Simulation summary

compound & space group & system & functional & remark & result \\
\hline
VAgLiO$_4$ & Imma, No. 74 & - & r2SCAN+U & the magnetic order is undecided & largest atomic magnetic moment 0.46 μ_B; volume magnetization μ$_{0M}$ 0.14 T; min(E$_{non}$-FM) − E$_{FM}$ 1 meV per magnetic atom \\
VCa$_4$O$_5$ & R$\bar{3}$m, No. 166 & transition: Néel & r2SCAN+U fit to orders & - & Curie–Weiss temperature Θ$_{CW}$ from exchange parameters fitted to magnetic orderings -1174 K; magnon band width W$_{mag}$ (fit to spin configurations) 102 meV; magnon velocity from energy mapping 23.3 km/s \\
ordered BiSbTe$_{0.5}$S$_{2.5}$ & P$\bar{1}$, No. 2 & - & r2SCAN+D4 & - & calculated smallest direct band-gap energy E$_g$,dir 1.31 eV \\
CrMgRb$_2$Cl$_6$ & P4/mmm, No. 123 & - & r2SCAN+U+rVV10 & - & mass per unit volume 3.11 g/cm3; ΔE vs. competing phases 11 meV atom⁻¹; Fermi-level density of states 0.09 per eV per atom \\
DyKS$_2$ & R$\bar{3}$m, No. 166 & - & r2SCAN+rVV10 & 4f moments left out & net magnetization 0.00 μB/atom \\
NiThSi & P6$_3$/mmc, No. 194 & - & r2SCAN meta-GGA & - & heat of formation -0.82 eV atom⁻¹ \\
SnMgLi$_2$S$_4$ & Pna2$_1$, No. 33 & - & r2SCAN meta-GGA & - & heat of formation -1.22 eV atom⁻¹ \\
TlBeF4 & P-3 & - & r2SCAN meta-GGA & - & heat of formation -2.73 eV atom⁻¹ \\
Cs2P3 & Fmmm & - & QSGW & - & minimum direct band gap (QSGW) 2.46 eV \\
SrGe$_2$N$_2$ & P$\bar{3}$m1, No. 164 & - & r2SCAN meta-GGA & - & net magnetization 0.00 μB/atom \\
BeZnTe$_2$ & P$\bar{4}$m2, No. 115 & - & r2SCAN+rVV10 & - & heat of formation -0.48 eV atom⁻¹ \\
double perovskite barium lutetium tantalate & - & - & r2SCAN meta-GGA & - & mass per unit volume 8.19 g/cm3; ΔE vs. competing phases -100 meV atom⁻¹; E$_{coh}$ per atom 6.83 eV atom⁻¹ \\